First-principles data

monoclinic In3Ga2As3Sb2 (space group No. 8), neutral In-site vacancy (V_In) (next to 1 As and 3 Sb), supercell of 30 atoms / DFT-r2SCAN (remark: doubtful) / total magnetic moment per cell: 1.039 μB
monoclinic ZrS3 (space group No. 11), substitutional vanadium on the Zr site, 12.5% V doping, +2% biaxial strain in the (001) plane / rVV10 / total magnetic moment per cell: 1 μB / largest single-site spin moment (m_max): 1.031 μB
MoSeTe (space group P-6m2), Nb substituting for Mo (next to 3 Se and 3 Te), 8.33% Nb / DFT-PBE (remark: doubtful) / total magnetic moment per cell: 0.212 μB / largest single-site spin moment (m_max): 0.055 μB
monoclinic Sc3In3GaN7 (space group No. 8), neutral N-site vacancy (V_N) (site 2 of 7), supercell of 42 atoms / DFT-PBEsol (remark: doubtful) / total magnetic moment per cell: 0.001 μB / largest single-site spin moment (m_max): 0.000 μB
In2SeS (space group P63mc), N substituting for S, 1 in 8 / r²SCAN+D3(BJ) / total magnetic moment per cell: 1 μB / largest single-site spin moment (m_max): 0.509 μB
trigonal ordered CdSe0.75Te0.25 (space group No. 156), substitutional Sb on the Cd site (Sb_Cd) (site 2 of 4), substitution level 1/16 / DFT-PBEsol (remark: doubtful: the moment doesn't fit the electron count, so bands are partly filled on this k-mesh) / total magnetic moment per cell: 0.645 μB / largest single-site spin moment (m_max): 0.104 μB
tetragonal ordered Hf0.75Zr0.25O2 (space group No. 121), neutral H interstitial (H_i), supercell of 24 atoms / DFT-PBEsol (remark: doubtful) / total magnetic moment per cell: 0.219 μB / largest single-site spin moment (m_max): 0.020 μB
trigonal ZrTiS2Se2 (space group No. 156), substitutional As on the Se site (As_Se) (next to 3 Ti), 12.5% As doping / r²SCAN+rVV10 (remark: doubtful) / total magnetic moment per cell: 0.312 μB / largest single-site spin moment (m_max): 0.083 μB
cubic Rb2Te, substitutional P on the Te site (P_Te), substitution level 1/8 / DFT-r2SCAN / total magnetic moment per cell: 1.001 μB / largest single-site spin moment (m_max): 0.346 μB
monoclinic ordered Sn0.25Si0.75O2 (space group No. 12), substitutional N on the O site (N_O) (next to 3 Si), 6.25% N doping / DFT-PBE / total magnetic moment per cell: 0.999 μB / largest single-site spin moment (m_max): 0.571 μB
beta-Si3N4 (space group P63/m), Ga substituting for Si, 1 in 12 / HSEsol (remark: doubtful) / total magnetic moment per cell: 0.500 μB / largest single-site spin moment (m_max): 0.239 μB
trigonal In2Ga4As5Sb (space group No. 156), neutral In-site vacancy (V_In) (next to 4 As), supercell of 36 atoms / r²SCANh (remark: doubtful) / total magnetic moment per cell: 1 μB